Formula & System & Method & Remark & Result \\
\hline
isolated neutral Cu–Mo atom pair & lowest electronic state found, relative to the separate atoms & scalar-relativistic ωB97M-V & not checked against measurements & interaction energy (1.3 Å apart) 29.67 eV; interaction energy (1.4 Å apart) 19.01 eV; interaction energy (1.5 Å apart) 11.94 eV; interaction energy (1.6 Å apart) 7.280 eV; interaction energy (1.8 Å apart) 2.136 eV; interaction energy (2 Å apart) -0.160 eV \\
non-crystalline Al2O3 with 7.2 surface OH groups per square nanometer & reaction OctSH → C8H17S* + H* (by S-H scission; OctSH = 1-octanethiol), 2.22 nm² cell & r²SCAN+rVV10 & this method missed its lab check on barriers; one patch of a glass that a learned potential made; the slab has a lower form & activation barrier (from the adsorbed state) 0.68 eV; transition-state energy (relative to the separated reactants) -0.63 eV \\
H interstitial near the GeO2–Ge(001) interface & 3.7 Å into the amorphous GeO2 from interface 1, bonded to 1 O at charge +1, bonded to 1 O at charge -1 & r2SCAN & one site in one model; the H stays a proton, with its electrons on the stack's own atoms; the same calculation in HSE06 missed its lab check & effective correlation energy U (charge 0) 0.16 eV \\
reaction H2O + SiH(SiH3)3 → Si(OH)(SiH3)3 + H2 in aqueous solution & undissociated molecules at 1 mol/L in pure water, no explicit solvent & LC-ωPBE-D3(BJ)/SMD//B3LYP-D4 & checked against only a few measurements & Gibbs energy of reaction at 25 °C -30.3 kJ/mol \\
zincblende Al0.75Sc0.25N with 18.8% Ti and 6.25% charge-compensating vacancies on the cation sublattice & stress-free, one quasi-random Al24Sc12Ti9N48 cell & HSE06 on r²SCAN+rVV10 geometries & not checked against measurements & energy relative to the wurtzite phase 124.1 meV per formula unit \\
an isolated pair of neutral Mg and Si atoms & lowest electronic state found, relative to the separate atoms & scalar-relativistic LDA & not checked against measurements & interaction energy (0.35 Å apart) 1104.3 eV; interaction energy (0.4 Å apart) 805.6 eV; interaction energy (0.45 Å apart) 614.1 eV; interaction energy (0.5 Å apart) 485.2 eV; interaction energy (0.6 Å apart) 285.0 eV; interaction energy (0.7 Å apart) 166.6 eV \\
m-Hf0.5Zr0.5O2 (010) slab in vacuum (P21/c, 3 cation layers) & Hf and Zr in alternate planes, bare & r²SCAN+rVV10 & not checked against measurements; it may have no barrier to the lower form; only metastable & surface stress along the cell's 5.11 Å edge (positive if tensile) -1.76 N/m; surface stress perpendicular to the cell's 5.11 Å edge (positive if tensile) 1.25 N/m; magnitude of the shear surface stress along the cell's 5.11 Å edge 1.34 N/m \\
reaction of the SiGe model cluster Ge(SiH3)(OH)2-SiH3 with OH⁻ and N(CH3)4⁺ in water that breaks the Ge–Si bond & 3 further explicit waters, etchant at 1 mol/L, its parts already together, associative path & r²SCAN-D4/SMD//B3LYP-D4 & this method missed its lab check; the change with temperature is unreliable; ωB97M-V's barriers for Ge and SiGe are far above those from measured etch rates & log10 of the Eyring rate per bond in s⁻¹ (80 °C, 1 mol/L of preassociated etchant) 1.4 \\
amorphous InGaZnO_x (In/Ga/Zn molar ratio 5/1/3) & O atom (bonded to 2 In, 1 Ga and 1 Zn; 3.12 Å from the defect) at an O vacancy holding two H (charge 0; as two H on metals; the missing O was bonded to 3 In and 1 Zn; nearest metals In at 1.9 Å, In at 2.5 Å, In at 2.5 Å, Zn at 2.6 Å and In at 3.6 Å) & HSE06 on r²SCAN geometries & such values missed their lab check; a learned potential made the glass; the sign means little, as η is near 1 & quadrupole coupling C_Q of ¹⁷O 1.40 MHz \\
asymmetric 77° (-7 1 5)/(0 1 -2) GB in C54-phase TiSi2 & with a the shortest axis and c the longest & LAK + Landauer transport & the same calculation in r2SCAN missed its lab check on pure metals' clean boundaries; a form of nearly equal energy has another resistance & specific resistance 2.33 fΩ m²; mean electron reflection probability (incident from the (-7 1 5) grain) 61.2 %; mean electron reflection probability (incident from the (0 1 -2) grain) 57.2 %; Landauer conductance per area 0.2538 ×10¹⁵ S/m² \\
Ir(211) with adsorbed IrF4 & - & optB88-vdW//rev-vdW-DF2 & the same calculation in rev-vdW-DF2 missed its lab check; some starts fell apart, so it may be short-lived & adsorption energy (negative if bound) -3.38 eV; formation energy (against Ir(s), HF(g) and H2(g)) 1.06 eV \\
periclase (magnesium oxide) & As_Mg defect, charge +3, no free-carrier scattering, 1e20 defects/cm³ & HSE06 (partly with r²SCAN force constants) + T-matrix and Boltzmann transport & the same calculation in r2SCAN missed its lab check on dopants that give free carriers; the defect's scattering is probably a little low & lattice thermal conductivity at 300 K (with only the defect's force-constant change) 44.2 W/(m K) \\
clean (-111) facet of m-HfO2 & ligand transfer O* + SOCl2 → O-SOCl* + Cl*, which hands Cl to a top Hf atom (originally bonded to 6 O), 1.31 nm² cell & RPBE//r²SCAN+rVV10 & not checked against measurements; a higher saddle may lie on the way; the ligand ends on another atom; the saddle covers only a later part of the step; the saddle covers only part of the step & reverse barrier 1.43 eV \\
InGaZnO4 in a low-density amorphous state at 5.53 g/cm³ & O atom (neighbours Ga at 1.80 Å (which has 4 O), Ga at 1.90 Å (4 O), Zn at 2.01 Å (5 O); 3.42 Å from the defect) at an O vacancy holding two H (charge 0; as two H on metals; the missing O was bonded to 4 In; nearest metals In at 2.1 Å, In at 2.3 Å, In at 2.3 Å, In at 2.5 Å and Zn at 3.5 Å) & LAK ΔSCF on r²SCAN geometries & not checked against measurements; a learned potential made the glass; the structure isn't a minimum in HSE06 & core-level O 1s binding-energy shift (relative to its element's mean in the defect-free film) -0.05 eV \\
gas-phase ligand exchange between CuCl and SiH2I2 to form CuI and SiH2ClI & - & transition-state theory with Eckart tunneling on ωB97M-V//ωB97X-D3(BJ) & not checked against measurements; overstated, as the saddle lies below the reactants & log10 of the reaction probability per collision (100 °C, high-pressure limit) -0.5; log10 of the reaction probability per collision (200 °C, high-pressure limit) -1.2; log10 of the reaction probability per collision (300 °C, high-pressure limit) -1.7; log10 of the reaction probability per collision (400 °C, high-pressure limit) -2.1 \\
B3 aluminum phosphide & H_P defect & G₀W₀@r²SCAN + r²SCAN relaxation energies & a charge may not be stable; not converged with the cell's size; not checked against measurements & transition level above valence band (0/-1) 2.45 eV \\
Ir_Ta in a-TaB2 & mean over sites & PBEsol on r²SCAN geometries & not checked against measurements; a learned potential made the glass; sites were chosen for an easy hop of the host's atom & barrier to hop into a neighbouring Ta vacancy 0.82 eV \\
H-covered 4H-SiC(000-1) with bilayer steps & reaction Cl(g) + H* → HCl(g) (abstraction by a radical) at a surface Si atom at a step's edge, 2.62 nm² cell & r²SCAN+rVV10 & a carrier lies partly on the slab's underside & zero-point correction to the reaction energy (from the separated reactants to the separated products) -0.06 eV \\
sphalerite-type AlN with Er occupying 25% of the cation sublattice & stress-free, one quasi-random Al36Er12N48 cell & LDA & not checked against measurements & lattice constant a 4.535 Å \\
the reaction CH3CCCCH* + O* → CH2CCCCH* + OH* on Mo(110) & - & RPBE//rev-vdW-DF2 & not checked against measurements & reaction energy (each species adsorbed separately) 1.25 eV \\
gas-phase dissociative electron attachment e⁻ + GeMe3(NHtBu) → GeMe3⁻ + NHtBu & - & ωB97M-V//ωB97X-D3(BJ) & not checked against measurements & thermochemical threshold energy at 0 K 2.31 eV \\
a bilayer of MoSSe (Se-Mo-S from the bottom) on MoSe2 midway between AbA BcB and AbA CaC stacking & sites lettered from the bottom, anions in capitals, strained to a common lattice & HSE06-D3(BJ) on r²SCAN+rVV10 geometries & not checked against measurements & electrostatic potential step (vacuum above minus below) -770.3 mV \\
PH2⁻ + CF3 dissociation channel of gas-phase PH2(CF3)⁻ & - & ωB97M-V//ωB97X-D3(BJ) & not checked against measurements; the ion is at best metastable & dissociation energy at 0 K 1.29 eV \\
a-In-Ga-O (cation ratio In:Ga = 1:1) & O atom (bonded to 3 In and 1 Ga; 2.78 Å from the defect) at an O vacancy (charge 0; the missing O was bonded to 3 In and 1 Ga; nearest metals Ga at 1.7 Å, In at 2.0 Å, In at 2.5 Å, In at 2.7 Å and In at 3.2 Å) & HSE06 on r²SCAN geometries & such values missed their lab check; a learned potential made the glass; it may ionize in a larger cell & quadrupole coupling C_Q of ¹⁷O -1.44 MHz \\